First-principles data

crystal  system  method  remark  result
bare ruthenium(0001)  tricarbonyl(1,3-cyclohexadiene)ruthenium adsorbed on a full inhibitor layer of butanal (bound by butanal → C4H7O* + ½ H2; 3.8 per nm²), 1.57 nm² supercell, gas pressure 10 Pa  transition-state theory on optB88-vdW//r²SCAN+rVV10  not checked against measurements; with estimated vibrations  log10 of the equilibrium fractional coverage of the molecular (non-dissociated) precursor state at 250 °C, ignoring its reactions -6.6
a-Si₃N₄ surface bearing 4.3 NH₂ groups and 4.3 NH groups per nm²  MoO2Cl2 adsorbed on a full inhibitor layer of CF3C2H4SH (bound by CF3C2H4SH + NH2* → C3H4SF3* + NH3; 3.4 per nm²), 1.16 nm² supercell, gas pressure 10 Pa  transition-state theory on r²SCAN+rVV10  not checked against measurements; one patch of a glass that a learned potential made; the slab has a lower form; with estimated vibrations  log10 of the equilibrium fractional coverage of the molecular (non-dissociated) precursor state at 400 °C, ignoring its reactions -9.2
SiOCH model surface of methylated a-SiO₂ (2.8 Si-CH₃/nm², 1.4 OH/nm²)  HfI4 adsorbed, 1.45 nm² supercell, gas pressure 10 Pa  transition-state theory on HSE06-D3(BJ)//r²SCAN+rVV10  not checked against measurements; one patch of a glass that a learned potential made; the slab may have a lower form  log10 of the equilibrium fractional coverage of the molecular (non-dissociated) precursor state at 250 °C, ignoring its reactions -2.7
bare tungsten(110)  HfCl4 adsorbed on a full inhibitor layer of benzaldehyde (bound by benzaldehyde → C7H5O* + ½ H2; 2.0 per nm²), 1.48 nm² supercell, gas pressure 10 Pa  transition-state theory on rev-vdW-DF2//r²SCAN+rVV10  not checked against measurements; the inhibitors move aside, over an unknown barrier; with estimated vibrations  log10 of the equilibrium fractional coverage of the molecular (non-dissociated) precursor state at 250 °C, ignoring its reactions -3.0
a-Al₂O₃ (7.2 OH/nm²)  SiH3Cl adsorbed, 1.11 nm² supercell, gas pressure 10 Pa  transition-state theory on HSE06-D3(BJ)//r²SCAN+rVV10  not checked against measurements; includes a surface proton's move; one patch of a glass that a learned potential made; the slab has a lower form  log10 of the equilibrium fractional coverage of the molecular (non-dissociated) precursor state at 250 °C, ignoring its reactions -2.7
pristine TiN(100)  bis(tert-butylimido)bis(dimethylamido)molybdenum adsorbed on a full inhibitor layer of butanethiol (bound by BuSH → C4H9S* + ½ H2; 5.6 per nm²), less one molecule per cell,, 1.78 nm² supercell, gas pressure 10 Pa  transition-state theory on optB88-vdW//r²SCAN+rVV10  not checked against measurements; its electronic state is in doubt; the reference layer relaxed to a lower form; with estimated vibrations  log10 of the equilibrium fractional coverage of the molecular (non-dissociated) precursor state at 250 °C, ignoring its reactions -7.2